RhNi3Al4 (space group P4/mmm), Cu substituting for Ni (site 1 of 2), 1 in 12
functional: PBEsol
D(E) averaged from about 0.4 eV below to about 0.4 eV above EF: 0.450 states/eV per atom

TiTa2W3 (space group P4/mmm), Mo substituting for Ta, 1 in 8
functional: HSE06
D(E) averaged from about 0.4 eV below to about 0.4 eV above EF: 0.828 states/eV per atom

Sr2Pd4GeAs3 (space group P-4m2), neutral Pd-site vacancy (VPd) (site 3 of 3), relative to the pure elements, supercell of 30 atoms
functional: PBEsol
E_form: 1.44 eV

Na2CdSiSe2S2 (space group C2)
functional: r2SCAN
me*: 0.28 mₑ

AlB2-type ZrB2 (space group P6/mmm), Co substituting for Zr, 1 in 8
functional: HSE06
remark: doubtful: it includes the strain energy of another functional's geometry
substitutional energy: 4.34 eV

BaTiO3 (space group C2221), Sb substituting for Ti (site 2 of 2), 1 in 6
functional: HSE06
calculated widest band gap in the vicinity of the Fermi level: 3.494 eV
calculated gap between the highest occupied and lowest unoccupied levels: 0.000 eV
observed: undoped BaTiO3 (P4mm): band gap = 3.1 eV (bulk)

clinopyroxene magnesium metagermanate (space group C2/c), Pt atom occupying a Mg lattice site (PtMg) (site 1 of 2), 1-in-8 replacement
functional: r2SCAN
substitutional energy: 7.93 eV

Cd3STe2 (space group P3m1), neutral Te-site vacancy (VTe) (site 4 of 4), 48 atoms per supercell
functional: PBEsol
calculated gap between the highest occupied and lowest unoccupied levels: 0.147 eV

MgZnSSe (space group P63mc)
functional: DD-RSH-CAM
calculated widest band gap in the vicinity of the Fermi level: 3.728 eV
calculated gap between the highest occupied and lowest unoccupied levels: 3.728 eV

RuSb (space group Pnma)
functional: PBEsol+DMFT
largest screened d-shell local moment in the paramagnetic phase: 0.136 Bohr magnetons
largest instantaneous d-electron local moment: 1.424 Bohr magnetons
effective mass enhancement: 1.186

Mn2Zr2CGe2 (space group I4/mmm), (100) surface plane, 9.5 Å slab
functional: r2SCAN
work function Φ: 4.00 eV

In3Ga3PSb5 (space group Cm), Hg atom occupying an In lattice site (HgIn) (next to 1 P and 3 Sb), 1-in-9 replacement
functional: optB88-vdW
remark: doubtful: it includes the strain energy of another functional's geometry
substitutional energy: 0.84 eV

hexagonal nickel sulphide, (10-10) surface plane, 8.8 Å slab
functional: LDA
work function Φ: 5.38 eV

VNbO4 (space group C2/c), (010) surface plane, 10.0 Å slab
functional: HSE12
electron affinity: 4.06 eV

CdHg3ZnTe5 (space group R3m), Bi atom occupying a Te lattice site (BiTe) (site 4 of 5), 1-in-20 replacement
functional: r2SCAN
cell parameter a: 4.581 Å
lattice parameter c: 56.24 Å
mean dopant-site bond length (CN = 4): 2.745 Å
change in cell volume per atom: 0.053 %

FePt3Ni4 (space group Immm), (010) surface plane, 5.6 Å slab
functional: r2SCAN+rVV10
magnetic moment: 1.00 μ_B/atom

PtPd2In (space group P4/mmm), Au atom occupying a Pd lattice site (AuPd), 6.25% Au-doped
functional: r2SCAN
D(E) averaged from about 0.4 eV below to about 0.4 eV above EF: 0.687 states/eV per atom

VNi2Ga (space group P4/mmm), (110) surface plane, 7.4 Å slab
functional: r2SCAN
calculated bandgap energy: 0.00 eV

Zr2Te (space group C2/m), (100) surface plane, 22.8 Å slab
functional: HSE06
calculated bandgap energy: 0.00 eV

La2PtAs (space group Cmcm), (001) surface plane, 8.7 Å slab
functional: WC
work function Φ: 2.53 eV

NiNb2S4Se2, 2D sheet
functional: r2SCAN+SOC
work function Φ: 5.50 eV

aluminium diboride (AlB2) (space group P6/mmm), (10-11) surface plane, 18.3 Å slab
functional: r2SCAN
specific surface energy: 1.49 J m-2

Tl2S2Te (space group Cmc21)
functional: r2SCAN
remark: doubtful
directionally averaged hole effective mass (harmonic mean): 1.138 mₑ

Ag3Te2 (space group P-421m), (001) surface, 15.4 Å film
functional: HSE06
work function Φ: 5.40 eV